We ran r2SCAN+rVV10 on YAsS3 (Ama2) and found that its closest As–S contact distance is 2.26 Å and its closest Y–S contact distance is 2.73 Å.
When Ag2PdBa3 (Pnma) is calculated with r2SCAN, the closest Pd–Ag contact distance is 2.85 Å and the closest Ba–Pd contact distance is 3.25 Å.
When Pt6CrZr (P4/mmm) is calculated with r2SCAN, the closest Cr–Pt contact distance is 2.78 Å, the distance between nearest platinum atoms is 2.78 Å and the closest Zr–Pt contact distance is 2.80 Å.
When AuCuHf2 (P4mm) is calculated with r2SCAN, the closest Cu–Au contact distance is 2.78 Å, the closest Hf–Cu contact distance is 2.78 Å and the closest Hf–Au contact distance is 2.85 Å.